Calculated properties

| compound | case | theory | remark | result |
|---|---|---|---|---|
| β-Si3N4(0001) with surface densities of 6.0 nm⁻² for NH2 and 6.0 nm⁻² for NH | band of the antisymmetric N-H stretch of NH2 bonded to Si (one mode per cell) at the reacting site before the step N-MoF5* + NH3 → N-MoF4(NH2)* + HF (earlier: MoF6 binds at N-H and loses F as HF; one surface proton had also moved), lateral cell size 1.5 nm² | r2SCAN+rVV10 | such values missed their lab check in r2SCAN+rVV10 | harmonic vibrational frequency 3591 cm-1; anharmonic wavenumber estimated from a Morse potential 3433 cm-1; harmonic frequency with H replaced by D 2646 cm-1 |
| slab model of the antipolar orthorhombic Pbca ZrO2 (211) surface (free-standing, 5 cation layers) | clean slab, indexed to a 10.1 × 5.3 × 5.1 Å bulk cell | one-shot HSE06 on r2SCAN+rVV10 orbitals and geometries | this method missed its lab check; the k-mesh can miss a band edge | IP (bulk VBM, average of both sides) 8.17 eV |